DFT results

With r²SCAN, we obtain for NbZnGa2 (space group P4/mmm) an absorption of a small sphere in water (400 to 700 nm) of 15 μm²/μm³ and an absorption of a small sphere in water (700 to 1350 nm) of 7.1 μm²/μm³. With r²SCAN+rVV10, we obtain for the 121Sb Mössbauer spectrum of Ca3PSb (space group C2/m) an isomer shift against InSb (Sb) of 1.55 mm/s, a quadrupole coupling (Sb) of -1.37 mm/s, a field gradient Vzz (Sb) of 3.13 ×10²¹ V/m² and a field gradient's asymmetry (Sb) of 0.54. Calculations on Ge2PtRh (space group Pmc21) with r²SCAN yield a states at the Fermi level per eV per atom of its element (Rh 4d) of 0.19, a states at the Fermi level per eV per atom of its element (Pt 5d) of 0.12, a states at the Fermi level per eV per atom of its element (Ge 4s) of 0.025 and a states at the Fermi level per eV per atom of its element (Ge 4p) of 0.12. With r²SCAN, we obtain for AsHf2Pt (space group P21/m) a states at Fermi level with spin-orbit coupling of 0.38 per eV per atom. Calculations on C33H20 (space group I-4) with r²SCAN+rVV10 yield a hole mass (in the ab plane) of 3.5 m_e. Calculations on AgAt3K4 (space group Cmmm) with r²SCAN+rVV10 yield a distance to the next valence band of 1.62 eV. With r²SCAN, we obtain for AuRu4Ti5 (space group P4/mmm) an absorption of a small sphere in water (400 to 700 nm) of 7.9 μm²/μm³ and an absorption of a small sphere in water (700 to 1350 nm) of 4.1 μm²/μm³. With r²SCAN, we obtain for AgSnTm (space group P63mc) (remark: metallic, and in good metals electrons carry most of the heat) an electronic thermal conductivity by Wiedemann Franz at 300 K of 26 W/(m K), a bulk over shear modulus of 1.78, a longitudinal sound speed of 3.86 km/s, a transverse sound speed of 2.19 km/s, a mean sound speed of 2.43 km/s, a Debye temperature of 254 K and a minimum lattice thermal conductivity of 0.57 W/(m K). With r²SCAN, we obtain for MnNbRhRu (space group F-43m) a colour CIELAB (L*) of 81, a colour CIELAB (a*) of -2, a colour CIELAB (b*) of -1 and a colour CIELAB (C*) of 2. Calculations on Au3Zn2Zr (space group P-3m1) with r²SCAN yield a resistivity times mean free path along worst axis of 21.6 ×10⁻¹⁶ Ω m². Calculations on Co2ScTi (space group Fm-3m) with r²SCAN yield a volume of 14.3 Å³ per atom. With r²SCAN, we obtain for Mn3Rh4Ta (space group P4/mmm) a unscreened plasma energy of free electrons of 2.84 eV, a least unscreened plasma energy over polarisations of 2.13 eV, a lowest plasmon of 21.64 eV, a sunlight absorbed by an opaque piece of 43 %, a daylight through a 10 nm film of 20 % and a width of hyperbolic range of 0.00 eV. With r²SCAN+U, we obtain for B2Ba2FeO6 (space group P-1) an electrons per atom (filled shells, O 2p) of 5.1 and a band centre from the valence band top (filled shells, O 2p) of -3.86 eV. With r²SCAN, we obtain for K3ZnF5 (space group I4/mcm) a nearest neighbours (Zn–F) of 1.88 Å and a nearest neighbours (K–F) of 2.57 Å. With r²SCAN shifted to the HSE06 gap, we obtain for BaNbO(IO3)5 (space group Cc) a refractive index at 589 nm (at 20° from a) of 2.06, a refractive index at 589 nm (along b) of 2.09 and a refractive index at 589 nm (at 42° from c) of 2.10. With r²SCAN, we obtain for C7Nb10 (space group C2/m) a mean Bader basin volume (Nb) of 14.0 Å³ and a mean Bader basin volume (C) of 11.6 Å³. With r²SCAN+rVV10, we obtain for SrLa4Te5 (space group I4/mmm) an interband ε2 (0.5 eV) of 22, an interband ε2 (0.75 eV) of 5.9, an interband ε2 (1 eV) of 3.2, an interband ε2 (1.25 eV) of 2.2, an interband ε2 (1.5 eV) of 2.5 and an interband ε2 (2 eV) of 3.2. Calculations on Ca6In5Ga (space group Cmmm) with r²SCAN yield an energy of formation of -0.56 eV per atom. With r²SCAN, we obtain for In5Mn2Zr4 (space group P2/m) an elastic constant (C11) of 152 GPa, an elastic constant (C12) of 54.3 GPa, an elastic constant (C13) of 57.6 GPa, an elastic constant (C22) of 134 GPa, an elastic constant (C23) of 60.4 GPa and an elastic constant (C33) of 158 GPa. Calculations on CuNaPuTe3 (space group Cmcm) with r²SCAN+rVV10 yield an electron mass (along c) of 14 m_e. Calculations on ZrTiN2 (space group I41/amd) with r²SCAN yield a quadrupole coupling size (Ti) of 12.6 MHz, a highest NQR line (Ti) of 2.69 MHz, a field gradient Vzz (N) of 1.45 ×10²¹ V/m², a field gradient's asymmetry (N) of 0.76, a quadrupole coupling size (N) of 0.717 MHz and a highest NQR line (N) of 0.675 MHz. Calculations on DyNa2Se4Tm (space group P2/m) with r²SCAN+rVV10 shifted to the HSE06 gap (remark: 4f levels left out) yield a calculated onset above band gap of 0.98 eV, an onset of direct absorption at 10 per μm of 3.70 eV, a direct absorption at 589 nm of 0.00 per μm and an efficiency of an ideal solar cell 0.5 μm thick by direct absorption of 0.9 %. With r²SCAN+U, we obtain for BaCoF6Mg (space group C2/c) an elastic constant (C46) of -13.5 GPa. Calculations on Br6CsHIr (space group P1) with r²SCAN+rVV10 yield an energy of formation of -0.64 eV per atom. With r²SCAN+rVV10, we obtain for CH6N8O5 (space group P21/m) an electrons per atom (filled shells, N 2p) of 2.9 and a band centre from the valence band top (filled shells, N 2p) of -4.68 eV. Calculations on Y3ZnGa12 (space group P4/mmm) with r²SCAN yield a nearest neighbours (Ga–Ga) of 2.79 Å, a nearest neighbours (Zn–Ga) of 2.79 Å and a nearest neighbours (Y–Ga) of 2.98 Å. With r²SCAN+rVV10, we obtain for Mg6Sb5 (space group R-3c) (remark: metallic, and in good metals electrons carry most of the heat) a bulk over shear modulus of 8.00, a longitudinal sound speed of 3.58 km/s, a transverse sound speed of 1.17 km/s, a mean sound speed of 1.33 km/s, a Debye temperature of 130 K and a minimum lattice thermal conductivity of 0.36 W/(m K). Calculations on C3N7O3Rb (space group Pca21) with r²SCAN yield a shear modulus of 7.0 GPa, a Young's modulus of 18.4 GPa, a Poisson ratio of 0.31, a density of 2.33 g/cm³, a hydrostatic bulk modulus of 16.0 GPa and a universal anisotropy index of 0.22. Calculations on Rh2WO6 (space group P42/mnm) with HSE06 + SOC yield an electron mass in the lightest direction of 0.68 m_e, an electron mass in the heaviest direction of 0.80 m_e, an electron density of states mass of 0.69 m_e, an effective density of conduction states at 300 K of 1.5e+19 per cm³, a hole mass of 2.3 m_e and a hole mass in the lightest direction of 1.8 m_e. Calculations on AsNi9V2 (space group P4/mmm) with r²SCAN yield a unscreened plasma energy of free electrons of 2.39 eV, a least unscreened plasma energy over polarisations of 1.72 eV, a lowest plasmon of 15.90 eV, a plasmonic quality −ε1/ε2 at 633 nm of 0.17, a sunlight absorbed by an opaque piece of 35 % and a daylight through a 10 nm film of 12 %. Calculations on SnTaSe2 (space group C2) with r²SCAN yield a permittivity at 633 nm (ε1) of 0.92 and a permittivity at 633 nm (ε2) of 10. With r²SCAN+rVV10, we obtain for Na3PaPb2Te6 (space group C2/m) an electrons per atom (filled shells, Te 5s) of 1.7, a band centre from the valence band top (filled shells, Te 5s) of -10.23 eV, an electrons per atom (filled shells, Te 5p) of 4.6 and a band centre from the valence band top (filled shells, Te 5p) of -1.64 eV.